DFT results

Calculations on Ca replacing Zr in baddeleyite (zirconium dioxide) (charge -1, spin 1/2, about C1 symmetry, nucleus: Zr with 7 O at 2.03 to 2.31 Å, 4.55 Å from the atom with the most spin) with DD-PBE0 on HSE06 geometries (remark: this charge is never the stable one) yield a ⁹¹Zr nuclear quadrupole coupling constant (NQCC) of -24.6 MHz and a Voronoi spin population of the atom of 0.000 electrons.